GaN (P63mc) with Se on 2.08% of the N sites (9.2×10²⁰ cm⁻³), periodic array of neutral dopants, at the undoped r2SCAN lattice, no spin-orbit coupling; TASK on r²SCAN geometries (remark: the same calculation in HSE06 missed its lab check); computed band gap change of the undoped host at the same electron concentration in a jellium background: -0.034 eV; shift of the absorption edge to higher energy in the dopant-free host with the same number of extra electrons in jellium: 1.285 eV; electron optical mass in the jellium-doped pure host at equal carrier density: 0.405 mₑ; bare plasma energy of the jellium-doped host at the same electron density: 1.76 eV
SiGe (F-43m) with Bi on 6.25% of the Ge sites (1.5×10²¹ cm⁻³), ordered alloy, periodic array of neutral dopants, at the undoped r2SCAN lattice, no spin-orbit coupling; LAK on r²SCAN geometries (remark: the same calculation in HSE06 missed its lab check); computed band gap change of the undoped host at the same electron concentration in a jellium background: -0.008 eV
zinc-doped GaAs (F-43m) with a dopant concentration of 3.4×10²⁰ atoms/cm³ (1.56% of the gallium replaced), periodic dopants in the neutral charge state, lattice vectors of the r2SCAN-relaxed undoped host, spin-orbit effects omitted; r²SCAN (remark: the same calculation in HSE06 missed its lab check); computed band-gap change ΔE_g for jellium hole doping of the pure host to the same carrier concentration: 0.003 eV; optical band gap widening (undoped host, same hole concentration, jellium background): 0.287 eV; m*_opt (undoped host + jellium, same hole concentration): 0.397 mₑ; unscreened plasma frequency ħω_p (undoped host, same hole density, compensating jellium): 1.09 eV
antimony-doped SiGe (F-43m) with a dopant concentration of 7.3×10²⁰ atoms/cm³ (3.12% of the germanium replaced), non-SOC calculation, ordered alloy host at its undoped r2SCAN lattice constants, periodic neutral impurity array; LAK on r²SCAN geometries (remark: the same calculation in HSE06 missed its lab check); computed band gap change of the undoped host at the same electron concentration in a jellium background: -0.003 eV; electron optical mass in the jellium-doped pure host at equal carrier density: 0.376 mₑ; bare plasma energy of the jellium-doped host at the same electron density: 1.64 eV
3C-SiC (space group F-43m) with 1.56% of the C atoms replaced by Bi (7.6×10²⁰ cm⁻³), periodic dopants in the neutral charge state, lattice vectors of the r2SCAN-relaxed undoped host, spin-orbit effects omitted; TASK on r²SCAN geometries (remark: the same calculation in HSE06 missed its lab check); computed band gap change of the undoped host at the same electron concentration in a jellium background: -0.023 eV; electron optical mass in the jellium-doped pure host at equal carrier density: 0.321 mₑ; bare plasma energy of the jellium-doped host at the same electron density: 1.80 eV
heavily phosphorus-doped 4H-SiC (P6_3mc) with 0.781% silicon-site substitution (3.8×10²⁰ cm⁻³), dopants: neutral and periodic, site: quasi-cubic, neighbors: 4 C, lattice: undoped r2SCAN, site symmetry: 3m, SOC: off; r²SCAN (remark: the same calculation in HSE06 missed its lab check; another form is close in energy, and other methods may prefer it); computed band gap change of the undoped host at the same electron concentration in a jellium background: -0.003 eV; electron optical mass in the jellium-doped pure host at equal carrier density: 0.407 mₑ; bare plasma energy of the jellium-doped host at the same electron density: 1.13 eV
3C-SiC (space group F-43m) with 1.56% of the Si atoms replaced by Al (7.6×10²⁰ cm⁻³), periodic dopants in the neutral charge state, lattice vectors of the r2SCAN-relaxed undoped host, spin-orbit effects omitted; TASK on r²SCAN geometries (remark: the same calculation in HSE06 missed its lab check); computed band-gap change ΔE_g for jellium hole doping of the pure host to the same carrier concentration: 0.021 eV; m*_opt (undoped host + jellium, same hole concentration): 0.655 mₑ; unscreened plasma frequency ħω_p (undoped host, same hole density, compensating jellium): 1.26 eV
β-phase Ga₂O₃ (C2/m) doped on Ga sites to Zr/(Zr + Ga) = 2.5 at.% (9.5×10²⁰ Zr atoms/cm³), periodically repeated neutral dopants, site with 6 O neighbors, r2SCAN lattice constants of the pristine host, no SOC; TASK on r²SCAN geometries (remark: the same calculation in HSE06 missed its lab check); computed band gap change of the undoped host at the same electron concentration in a jellium background: -0.034 eV; shift of the absorption edge to higher energy in the dopant-free host with the same number of extra electrons in jellium: 0.953 eV; electron optical mass in the jellium-doped pure host at equal carrier density: 0.437 mₑ; bare plasma energy of the jellium-doped host at the same electron density: 1.73 eV
antimony-doped SiGe (F-43m) with a dopant concentration of 8.7×10²⁰ atoms/cm³ (3.7% of the germanium replaced), non-SOC calculation, ordered alloy host at its undoped r2SCAN lattice constants, periodic neutral impurity array; TASK on r²SCAN geometries (remark: the same calculation in HSE06 missed its lab check); computed band gap change of the undoped host at the same electron concentration in a jellium background: -0.029 eV; electron optical mass in the jellium-doped pure host at equal carrier density: 0.359 mₑ; bare plasma energy of the jellium-doped host at the same electron density: 1.82 eV
Al-substituted ZnO (P63mc, Zn-site dopant fraction 2.08%, dopant density 8.8×10²⁰ cm⁻³), periodic dopants in the neutral charge state, lattice vectors of the r2SCAN-relaxed undoped host, spin-orbit effects omitted; HSE06 on r²SCAN geometries (remark: this method missed its lab check); computed band gap change of the undoped host at the same electron concentration in a jellium background: -0.105 eV; shift of the absorption edge to higher energy in the dopant-free host with the same number of extra electrons in jellium: 1.056 eV; electron optical mass in the jellium-doped pure host at equal carrier density: 0.411 mₑ; bare plasma energy of the jellium-doped host at the same electron density: 1.72 eV
InP (F-43m) with Be on 3.12% of the In sites (6.1×10²⁰ cm⁻³), periodic array of neutral dopants, at the undoped r2SCAN+rVV10 lattice, no spin-orbit coupling; r²SCAN (remark: the same calculation in HSE06 missed its lab check); computed band-gap change ΔE_g for jellium hole doping of the pure host to the same carrier concentration: 0.012 eV; optical band gap widening (undoped host, same hole concentration, jellium background): 0.336 eV; m*_opt (undoped host + jellium, same hole concentration): 0.515 mₑ; unscreened plasma frequency ħω_p (undoped host, same hole density, compensating jellium): 1.28 eV
4H-SiC (space group P6₃mc) in which Al replaces 6.25% of the Si atoms (3.0×10²¹ cm⁻³), neutral dopants periodically arranged on hexagonal sites (4 C neighbors, symmetry 3m), undoped lattice constants from r2SCAN, SOC omitted; LAK on r²SCAN geometries (remark: the same calculation in HSE06 missed its lab check; another form is close in energy, and other methods may prefer it); computed band-gap change ΔE_g for jellium hole doping of the pure host to the same carrier concentration: 0.077 eV; m*_opt (undoped host + jellium, same hole concentration): 1.13 mₑ; unscreened plasma frequency ħω_p (undoped host, same hole density, compensating jellium): 1.92 eV
3C-SiC (space group F-43m) doped with 1.8×10²¹ cm⁻³ As occupying 3.7% of the C sites, periodic dopants in the neutral charge state, lattice vectors of the r2SCAN-relaxed undoped host, spin-orbit effects omitted; TASK on r²SCAN geometries (remark: the same calculation in HSE06 missed its lab check); computed band gap change of the undoped host at the same electron concentration in a jellium background: -0.053 eV; electron optical mass in the jellium-doped pure host at equal carrier density: 0.354 mₑ; bare plasma energy of the jellium-doped host at the same electron density: 2.64 eV
3C-SiC (space group F-43m) with 0.926% of the C atoms replaced by Te (4.5×10²⁰ cm⁻³), periodic dopants in the neutral charge state, lattice vectors of the r2SCAN-relaxed undoped host, spin-orbit effects omitted; TASK on r²SCAN geometries (remark: the same calculation in HSE06 missed its lab check); computed band gap change of the undoped host at the same electron concentration in a jellium background: -0.027 eV; electron optical mass in the jellium-doped pure host at equal carrier density: 0.326 mₑ; bare plasma energy of the jellium-doped host at the same electron density: 1.95 eV
4H-SiC (P63mc) with As on 1.56% of the C sites (7.6×10²⁰ cm⁻³), periodic array of neutral dopants, site beside 4 Si (hexagonal), at the undoped r2SCAN lattice, site symmetry 3m, no spin-orbit coupling; HSE06 on r²SCAN geometries (remark: this method missed its lab check; another form is close in energy, and other methods may prefer it); computed band gap change of the undoped host at the same electron concentration in a jellium background: -0.026 eV; electron optical mass in the jellium-doped pure host at equal carrier density: 0.408 mₑ; bare plasma energy of the jellium-doped host at the same electron density: 1.60 eV
tellurium-doped GaAs (F-43m) with a dopant concentration of 8.1×10²⁰ atoms/cm³ (3.7% of the arsenic replaced), periodic dopants in the neutral charge state, lattice vectors of the r2SCAN-relaxed undoped host, spin-orbit effects omitted; HSE06 on r²SCAN geometries (remark: this method missed its lab check); computed band gap change of the undoped host at the same electron concentration in a jellium background: -0.040 eV
F-43m InP with [Te_P] = 1.2×10²¹ cm⁻³ (6.25% of P sites), neutral dopant repeated periodically, cell clamped at the dopant-free r2SCAN+rVV10 lattice, SO coupling ignored; HSE06 on r²SCAN geometries (remark: this method missed its lab check); computed band gap change of the undoped host at the same electron concentration in a jellium background: -0.054 eV
2H-MoS₂:P (P63/mmc, [P] = 3.7×10²⁰ cm⁻³, 1% of S sites), neutral dopants periodically arranged in the layered bulk, cell fixed to the undoped r2SCAN+rVV10 one, spin-orbit interaction omitted; LAK on r²SCAN+rVV10 geometries (remark: the same calculation in HSE06 missed its lab check); computed band-gap change ΔE_g for jellium hole doping of the pure host to the same carrier concentration: 0.002 eV; m*_opt (undoped host + jellium, same hole concentration): 0.781 mₑ; unscreened plasma frequency ħω_p (undoped host, same hole density, compensating jellium): 0.807 eV
c-Ge (Fd-3m) at a substitutional As doping level of 6.8×10²⁰ cm⁻³ (atomic fraction 1.56%), neutral dopants on a regular lattice, r2SCAN cell of the dopant-free crystal, SOC off, L valley used for the CBM; HSE06 on r²SCAN geometries (remark: this method missed its lab check; the band edge that is followed isn't the host's outermost in this method); computed band gap change of the undoped host at the same electron concentration in a jellium background: -0.028 eV
c-Si (Fd-3m) at a substitutional In doping level of 2.3×10²⁰ cm⁻³ (atomic fraction 0.463%), periodic dopants in the neutral charge state, lattice vectors of the r2SCAN-relaxed undoped host, spin-orbit effects omitted; TASK on r²SCAN geometries (remark: the same calculation in HSE06 missed its lab check); computed band-gap change ΔE_g for jellium hole doping of the pure host to the same carrier concentration: 0.005 eV; m*_opt (undoped host + jellium, same hole concentration): 0.305 mₑ; unscreened plasma frequency ħω_p (undoped host, same hole density, compensating jellium): 1.02 eV
In₂O₃:Si (Ia-3, 6.25% of In sites, [Si] = 1.9×10²¹ cm⁻³), uncharged dopants in a regular array, each next to 6 oxygen atoms, r2SCAN lattice as before doping, point symmetry -3 at the dopant, SOC ignored; HSE06 on r²SCAN geometries (remark: this method missed its lab check; another form is close in energy, and other methods may prefer it); computed band gap change of the undoped host at the same electron concentration in a jellium background: -0.203 eV; shift of the absorption edge to higher energy in the dopant-free host with the same number of extra electrons in jellium: 1.597 eV; electron optical mass in the jellium-doped pure host at equal carrier density: 0.428 mₑ; bare plasma energy of the jellium-doped host at the same electron density: 2.48 eV
2H-WSe₂:As (P63/mmc, [As] = 6.7×10²⁰ cm⁻³, 2.08% of Se sites), neutral dopants periodically arranged in the layered bulk, cell fixed to the undoped r2SCAN+rVV10 one, spin-orbit interaction omitted; TASK on r²SCAN+rVV10 geometries (remark: the same calculation in HSE06 missed its lab check); computed band-gap change ΔE_g for jellium hole doping of the pure host to the same carrier concentration: 0.004 eV
silicon-doped InAs (F-43m) with a dopant concentration of 2.8×10²⁰ atoms/cm³ (1.56% of the indium replaced), neutral dopant repeated periodically, cell clamped at the dopant-free r2SCAN+rVV10 lattice, SO coupling ignored; r²SCAN (remark: the same calculation in HSE06 missed its lab check); computed band gap change of the undoped host at the same electron concentration in a jellium background: -0.004 eV
P-doped 2H-WSe₂ (P63/mmc, 6.25% of Se sites substituted, 2.0×10²¹ cm⁻³), neutral dopants periodically arranged in the layered bulk, cell fixed to the undoped r2SCAN+rVV10 one, spin-orbit interaction omitted; LAK on r²SCAN+rVV10 geometries (remark: the same calculation in HSE06 missed its lab check); computed band-gap change ΔE_g for jellium hole doping of the pure host to the same carrier concentration: 0.001 eV